Calculated properties

GeSiTe3 [#162], (10-13) slab
functional: r²SCAN
work function: 4.9 eV

Mg7Pt2Au2 [#139], (001) slab
functional: r²SCAN
work function: 2.9 eV

Th4B2C5 [C2/m], (310) surface
functional: r²SCAN
work function: 2.6 eV

ErZn2 [#74], (011) slab
functional: r²SCAN
work function: 3.5 eV

V6C2N [#162], (2-1-11) slab
functional: r²SCAN
work function: 4.6 eV

Ba2Ag2Sn [C2/c], (110) surface
functional: r2SCAN+rVV10
work function: 1.9 eV

Hf2TaMn3 [#194], (10-10) slab
functional: r²SCAN
work function: 3.8 eV

ZrCoGe [#62], (112) slab
functional: r²SCAN
work function: 4.1 eV

YCuAs2 [#129], (101) slab
functional: r²SCAN
work function: 4.5 eV

CoTi3S6 [#148], (11-26) slab
functional: r²SCAN
work function: 5.0 eV

L12 FePd3, (111) slab
functional: r²SCAN
work function: 4.9 eV

low-temperature Ru2Ge3, (021) slab
functional: r²SCAN
work function: 4.6 eV

Dy5Sb2 [#63], (001) slab
functional: r2SCAN+rVV10
work function: 3.3 eV

SmCuIn2 [I4/mmm], (112) surface
functional: r²SCAN
work function: 4.0 eV

BaCu4As3 [#123], (001) slab
functional: r²SCAN
work function: 1.4 eV

BaAg3Cd2 [#191], (21-30) slab
functional: r²SCAN
work function: 3.0 eV

RhCuB [Fdd2], (010) surface
functional: r²SCAN
work function: 5.1 eV

Y4IrTe [#62], (201) slab
functional: r²SCAN
work function: 2.9 eV

Mn2Fe3In3 [#71], (114) slab
functional: r²SCAN
work function: 4.4 eV

MnFe8 [#139], (101) slab
functional: r²SCAN
work function: 4.1 eV

W2FeB2 [#71], (011) slab
functional: r²SCAN
work function: 4.2 eV

TaFeGe [Pnma], (101) surface
functional: r²SCAN
work function: 4.3 eV

Sc5OsZn4 [#123], (105) slab
functional: r²SCAN
work function: 3.8 eV

Zr2Co2Pb [#65], (010) slab
functional: r²SCAN
work function: 4.4 eV

CaNb2N3 [#193], (0001) slab
functional: r²SCAN
work function: 2.7 eV

TiTcB2 [#62], (210) slab
functional: r²SCAN
work function: 4.7 eV

RbHg2In4 [#65], (010) slab
functional: r2SCAN+rVV10
work function: 2.2 eV

rhodium monoarsenide (RhAs) [#62], (011) slab
functional: PBEsol
work function: 4.8 eV

hexagonal palladium monotelluride, (20-21) slab
functional: PBEsol
work function: 4.8 eV

TiMoN2 [#59], (012) slab
functional: r²SCAN
work function: 4.4 eV

Rb3Ga2As2 [#166], (0001) slab
functional: r2SCAN+rVV10
work function: 2.0 eV

Hf2ZrN4 [#62], (302) slab
functional: r2SCAN+rVV10
work function: 4.2 eV